Computed values

SrPb3Cu2O6 in C2 by r2SCAN meta-GGA -> net spin moment 0.0 μB per atom
LaCrS3 in Pnma, No. 62 by PBEsol+SOC -> net spin moment 0.6 μB per atom
TiMn2S6 in C2/m, No. 12 by HSE06 hybrid DFT -> net spin moment 0.7 μB per atom
Ba3MnN3 in P63/m by optPBE-vdW -> net spin moment 0.1 μB per atom
Ag2Cr2TiSe6(10-10) surface in P-31m, No. 162, 16.3 Å thick layer by DFT (PBEsol) -> net spin moment 0.5 μB per atom
dipotassium hexabromoosmate(110) surface in C2/m, No. 12, 17.6 Å thick layer by mBEEF -> net spin moment 0.2 μB per atom
CoRh2Te4, (001)-oriented film, slab thickness of about 12 Å, surface indexed in the ordered cell by HSE06 hybrid DFT -> net spin moment 0.2 μB per atom
elemental iron, (0001)-oriented film, ≈8 Å thick, Fe → In substitution at the outermost Fe sites by MS0 -> net spin moment 1.1 μB per atom
NdBi2O4I in P4/mmm, No. 123 by PBEsol+SOC -> net spin moment 0.4 μB per atom
cobalt monoboride(110) surface in Pnma, No. 62, 3.9 Å thick layer by DFT (PBEsol) -> net spin moment 0.2 μB per atom
RuCoCu2Al5 in Imm2, No. 44 by MS-PBEl -> net spin moment 0.2 μB per atom
Fe3RhCo2(110) surface in P4/mmm, No. 123, 4.0 Å thick layer by r2SCAN meta-GGA -> net spin moment 2.3 μB per atom
Sc2CrF8 in C2/m, No. 12 by PBEsol+U -> net spin moment 0.4 μB per atom
FeCo4Ni7 in P-1, (001) surface, 12.0 Å film by HSE03 -> net spin moment 1.4 μB per atom
CoPdNi3 in Cm, (010) surface, 5.1 Å film by r2SCAN meta-GGA -> net spin moment 1.0 μB per atom
Nb3VSe8 in Imm2, No. 44 by r2SCAN+D3(BJ) -> net spin moment 0.3 μB per atom
MnZnF4 in P2_1/c, No. 14 by DFT (PBEsol) (remark: not the ground state) -> net spin moment 0.8 μB per atom
FePt2Ga(100) surface in I4/mmm, No. 139, 5.8 Å thick layer by r2SCAN meta-GGA (remark: doubtful: the run may have ended in a false, metastable or unconverged electronic or spin state) -> net spin moment 0.9 μB per atom
FeCuO3(0001) surface in R-3, No. 148, 18.2 Å thick layer by r2SCAN+rVV10 (remark: not the ground state) -> net spin moment 0.6 μB per atom
plutonium(III) chloride(0001) surface in P6_3/m, No. 176, 10.4 Å thick layer by LDA+U+SOC -> net spin moment 1.1 μB per atom
MnFeGa(110) surface in I4mm, No. 107, 9.2 Å thick layer by HSE06 hybrid DFT -> net spin moment 2.1 μB per atom
CaCrO3 in Pnma, (001) surface, 10.5 Å film by optPBE-vdW (remark: not the ground state) -> net spin moment 0.4 μB per atom
Sr2CoReO6 in P21/c, (010) surface, 8.3 Å film by DFT (PBEsol) (remark: not the ground state; doubtful) -> net spin moment 0.2 μB per atom
SrMnF6(11-20) surface in R-3m, No. 166, 7.1 Å thick layer by r2SCAN+rVV10 -> net spin moment 0.4 μB per atom